amorphous Ga-Zn mixed oxide with a molar Ga-to-Zn ratio of 2:1, Ga atom (with a share of the trapped electrons; neighbours O at 1.89, 1.91 and 1.95 Å; nearest metal Ga at 2.47 Å; 4.14 Å from the defect) at interstitial H (charge -1; as a hydroxyl; nearest metals Ga at 2.5 Å, Ga at 2.7 Å, Ga at 3.1 Å, Ga at 3.3 Å and Ga at 3.3 Å)
functional: r²SCAN
remark: a learned potential made the glass; metals trap two of the electrons; includes a lasting rearrangement of the glass
ns(defect) − ns(no defect) within the same atom's sphere: 0.10